Calculated properties

DFT (r2SCAN) gives Ba2Pd4AuGe3 (barium palladium gold germanide) in P-4m2 a Re(ε) at 633 nm of -6.0 and an imaginary part of the dielectric function at 633 nm of 11.
DFT (r2SCAN) gives the La-Pd-Au compound LaPd2Au in R-3m a Re(ε) at 633 nm of 1.6 and an imaginary part of the dielectric function at 633 nm of 12.
DFT (r2SCAN) gives the Y-Pd compound YPd4 in Imma a Re(ε) at 633 nm of 0.21 and an imaginary part of the dielectric function at 633 nm of 21.
DFT (r2SCAN) gives La2W2C3 (lanthanum tungsten carbide) in C2/m a Re(ε) at 633 nm of -1.7 and an imaginary part of the dielectric function at 633 nm of 14.
DFT (r2SCAN) predicts that the Ba-Pd-Cu-Ga compound BaPdCu2Ga4 in R-3m has a Re(ε) at 633 nm of -1.1 and an imaginary part of the dielectric function at 633 nm of 15.
DFT (r2SCAN) gives Sr2Ni4SnAs3 in P-4m2 a Re(ε) at 633 nm of -3.7 and an imaginary part of the dielectric function at 633 nm of 9.8.
DFT (r2SCAN) predicts that Ag3Ga2Sn in Cmcm has a Re(ε) at 633 nm of -24 and an imaginary part of the dielectric function at 633 nm of 21.
DFT (r2SCAN) predicts that the Ba-Sr-Pd compound Ba2Sr3Pd2 in C2/m has a Re(ε) at 633 nm of -5.5 and an imaginary part of the dielectric function at 633 nm of 10.